crystal & symmetry & case & theory & result \\
\hline
trigonal tungsten ruthenium cobalt silicide (W2RuCo2Si4) & P3m1, #156 & - & r²SCAN & shear modulus (Hill average) 93.97 GPa; Young's modulus (Hill average) 246.2 GPa; elastic constant C11 354.1 GPa; elastic constant C12 167.2 GPa; elastic constant C13 131.4 GPa \\
cubic ZrCo3 intermetallic & Pm-3m, #221 & - & GGA-PBEsol & bulk modulus 194 GPa \\
Zr4AsSe5 & C2/m & -1.2% biaxial strain in the (001) plane & MACE-MPA-0 (machine-learned potential) & energy relative to the unstrained cell 2.835 meV/atom; mean in-plane stress, positive in tension -1.603 GPa \\
monoclinic AgP3O8 & C2/m, #12 & - & DD-r²SCANH & onset of strong absorption (10 per μm) 9.810 eV; reflectance at 589 nm 4.952 %; refractive index at 589 nm 1.572; extinction coefficient at 589 nm 0.000; refractive index at 193 nm 1.672; extinction coefficient at 193 nm 0.000 \\